Computed values

Compound & Symmetry & System & Functional & Surface energy σ [J/m2] \\
\hline
YScAs & P4/nmm & (101) surface, 14.4 Å film & GGA-PBEsol & 1.67 \\